First-principles data

| crystal | case | functional | remark | E_seg relative to a bulk NiSi2 interstitial site (negative = bound) [eV] |
|---|---|---|---|---|
| interstitial F at the Σ11 (113)[1-10] symmetric tilt grain boundary in fluorite NiSi2 | most stable interstitial site, one solute atom per 0.72 nm² | DFT (r2SCAN) | not checked against measurements | -2.24 |